HfGeSi4N8 (space group Pm), -1.2% biaxial strain in the (001) plane by GFN1-xTB (tight binding) (remark: doubtful) -> harmonic mean of the directional hole effective masses 2.405 mₑ
CsY₂CAs (space group P4mm, tetragonal) by GGA-PBE -> volume 35.1 A^3/atom
rock-salt europium sulfide, +1.6% [111] uniaxial strain by TPSS -> avg. Fermi velocity v_F 1.395 10⁵ m/s, maximum atom-resolved spin moment 6.405 μ_B
Ni3Cu3Sn2 (space group Pmm2) by PET-OMat-S (machine-learned potential) -> volume 13.6 A^3/atom
Pt₄GeSi₃ (space group Pm, monoclinic), +2.4% biaxial strain in (100), no Poisson relaxation by LDA -> DOS within ~0.2 eV of E_F 0.279 states/eV per atom
Mg₂STe (space group R3m, rhombohedral) by RPBE -> stiffness matrix element C33 66.45 GPa, stiffness matrix element C44 12.55 GPa, Hill-averaged Poisson ratio 0.319, speed of sound (longitudinal, polycrystalline) 4.434 km s⁻¹, aggregate shear-wave velocity V_S 2.284 km s⁻¹, Debye temperature from elastic wave velocities 245.5 K
Pd4Co2Si3 (space group Amm2), spins ferromagnetic by GGA-PBEsol -> formation energy from the elements -0.62 eV per atom
In₂GaAl₃N₆ (space group Cm, monoclinic) by GGA-PBE -> CBM effective mass 0.19 mₑ
Hg4Se3S (space group P-43m), +2.4% biaxial strain in the (001) plane, other dimensions held by Stillinger-Weber (force field) -> elastic strain energy 11.38 meV atom⁻¹, average of the two in-plane principal stresses (tension taken as positive) 2.661 GPa
GaBNP (space group P-6m2, hexagonal), +2.4% [11-20] uniaxial strain by revPBE+D3(BJ) -> elastic strain energy 9.376 meV atom⁻¹, σ (uniaxial, tension positive) 8.799 GPa
Mg3Zn5O8 (space group Pm), +1% biaxial strain in the (001) plane by GGA-PBE -> length of lattice vector a 5.638 Å, length of lattice vector b 6.645 Å, c-axis lattice parameter 5.527 Å, density 4.232 g/cc, avg. NN distance r_NN 1.975 Å, distance from magnesium to the closest atom in its first coordination shell 1.969 Å
Co₆HfZr₂Si₆ (space group C2/m, monoclinic), +0.75% [100] uniaxial strain by LDA -> calculated E_gap 0.00 eV